First-principles data

crystal, symmetry, theory, hyperbolic bandwidth [eV], CIELAB chroma, CIELAB lightness, a* value, b*, smallest principal value of ħω_p [eV]
Na5Pb3Sb, P6_3/mcm, r2SCAN, 0.00, 1, 90, -1, 0.00, 2.63